Simulation summary

InAlP2S8 [P222]
functional: r²SCAN + spin-orbit coupling
valence-band spin splitting: 0.00 meV
conduction-band spin splitting: 3 meV

C4HCl2NO2 [P21/c]
functional: r²SCAN + spin-orbit coupling
valence-band spin splitting: 0.00 meV
linear-in-k valence-band spin-splitting parameter: 0.00 eV Å
conduction-band spin splitting: 0.00 meV
linear spin-splitting coefficient of the conduction band: 0.00 eV Å

BaGa2SiSe6 [P1]
functional: r²SCAN + spin-orbit coupling
valence-band spin splitting: 4 meV
linear-in-k valence-band spin-splitting parameter: 0.11 eV Å
conduction-band spin splitting: 0.00 meV
linear spin-splitting coefficient of the conduction band: 0.10 eV Å

C12H12Br2N4O3 [P21, #4]
functional: r²SCAN + spin-orbit coupling
valence-band spin splitting: 8 meV
conduction-band spin splitting: 0.00 meV